DFT results

| formula | symmetry | case | method | remark | result |
|---|---|---|---|---|---|
| SiO2(101) (α-cristobalite) with 4.9 Si-H per nm² | - | surface Si atom (bonded to H and 2 O, and to O of the adsorbate; 0.4 Å above the adsorbate-free surface's top heavy atom) beside adsorbed atomic O, adsorbed at a surface density of 0.61 × 10¹⁴ per cm² | HSE06 ΔSCF on r2SCAN+rVV10 geometries | its lab check passed, but had no case like this; at best metastable, as a reacted form is lower; a bond of the surface opens | core-level Si 2p3/2 binding energy (from the vacuum level of the adsorbate-free surface, calibrated to one measured line) 108.08 eV; core-level Si 2p3/2 binding-energy shift (relative to the substrate's own line) -0.28 eV |
| polar orthorhombic hafnium dioxide | Pca2_1 | nearest-neighbor H(i)–La(Hf) pair, charge -2, C1 symmetry, atom: the defect's H, with 2 Hf, 5 O and 1 La as neighbours | r2SCAN meta-GGA | - | on-site force constant (stiffest axis, with all other atoms held) 8.01 eV/Å²; on-site force constant (middle axis, with all other atoms held) 4.98 eV/Å²; on-site force constant (softest axis, with all other atoms held) 4.67 eV/Å²; harmonic zero-point energy with H less that with D 67 meV |
| COH on the (100) surface of rhodium | - | - | rev-vdW-DF2 | - | shortest bond from adsorbate C to surface Rh 2.11 Å; C-O bond length within the adsorbate 1.36 Å; O-H bond length within the adsorbate 0.98 Å |
| HfN | Fm-3m | free-standing 0.43 nm diameter [111] nanowire, 10 atoms per repeat, as Hf5N5, 300 K, current along the wire | RPBE on rescaled r2SCAN geometries | not checked against measurements; gapped, so only thermal carriers conduct and the value is very unsure | ballistic conductance 0.0018 G₀; ballistic conductance per cross-sectional area 0.0009 ×10¹⁵ S/m²; ratio to the bulk's ballistic conductance per area 0.0008; ratio to the bulk's conductivity (at the same constant relaxation time) 0.0001 |
| nickel monoaluminide (NiAl) | Pm-3m | scandium diffusion via vacancies, substitutional on the Ni site, paired with V_Ni | PBEsol on r2SCAN geometries | not checked against measurements | solute-vacancy binding energy (positive if they attract) 0.20 eV |
| beta-gallia | C2/m | nearest-neighbor Li(Ga)–Cl(O) pair, charge +1, spin 1, on the Ga site with 4 O at a mean 1.84 Å and the O site with 3 Ga at a mean 1.91 Å, about Cs symmetry, nucleus: O with 1 Li at 1.84 Å and 2 Ga at 1.89 to 1.99 Å, with the most spin, mean of 2 alike | HSE06 hybrid DFT | - | principal ¹⁷O hyperfine value (smallest in size) 29.1 MHz; principal ¹⁷O hyperfine value (middle in size) 30.3 MHz; principal ¹⁷O hyperfine value (largest in size) -152 MHz; core-polarization part of the isotropic ¹⁷O hyperfine coupling 51.6 MHz |
| gallium mononitride (GaN) | - | nearest-neighbor V(N)–Cd(Ga) pair, charge +2, atom: N with 3 Ga at 1.89 to 1.93 Å and 1 Cd at 2.14 Å, 2.1 Å from the defect | r2SCAN meta-GGA | - | Bader charge of N (ground state) -1.55 e; change in the Bader charge of N (from the perfect crystal) 0.06 e |
| bare wurtzite ZnO(10-10) | - | ordered monolayer of the carboxylic acid C19H38O2 (R-COOH → RCOO* + H*, R = octadecyl, H* on a surface anion), packing density 4.47 molecules/nm², 3 per supercell | rev-vdW-DF2 | not checked against measurements | reaction energy per molecule (from the uncoated surface and the gas, negative if favourable) -3.41 eV; reaction energy per area (from the uncoated surface and the gas, negative if favourable) -15.3 eV/nm² |
| interstitial O near the SiO2/Si(111) interface | - | 0.5 Å into the Si from interface 2, bonded to 2 Si at charge 0 | HISS | one site in one model; shallow levels aren't counted | stable charge across the gap of Si 0.00 e |
| columbium (Nb) | Im-3m | fully relaxed (110)[001] shear deformation | r2SCAN meta-GGA | the structure may change to another form before the highest stress | distance between the Nb-Nb neighbours that the load stretches most (at 21% shear strain) 3.195 Å; distance between the Nb-Nb neighbours that the load stretches most (at 24.5% shear strain) 3.259 Å; distance between the Nb-Nb neighbours that the load stretches most (at 28% shear strain) 3.328 Å; distance between the Nb-Nb neighbours that the load stretches most (at 31.5% shear strain) 3.396 Å |
| hydroxyl-terminated hexagonal La2O3(0001) with a surface OH density of 10.0 nm⁻² | - | reaction O-H* + SiH3(NiPr2) → O-SiH3* + HNiPr2 (first ligand exchange), 1.20 nm² supercell | rev-vdW-DF2//r2SCAN+rVV10 | r2SCAN+rVV10 missed its lab check on barriers; a higher saddle may lie on the way | activation barrier (from the adsorbed state) 0.23 eV; transition-state energy (relative to the separated reactants) -0.45 eV; reverse barrier (from the adsorbed products) 0.88 eV; overall barrier (largest rise from any state to a later one, desorption included) 0.32 eV |
| monoclinic zirconium oxide | - | nearest-neighbor Ti(Zr)–Ge(Zr) pair, charge +1, spin 1/2, about C1 symmetry, nucleus: Ge with 5 O at 1.86 to 1.97 Å, part of the defect, 2.82 Å from the atom with the most spin | HSE06 hybrid DFT | a lower, rearranged state exists; the isotropic part lacks core polarization | isotropic ⁷³Ge hyperfine coupling a 4.34 MHz; axial ⁷³Ge hyperfine coupling b (A∥ = a + 2b) 0.15 MHz |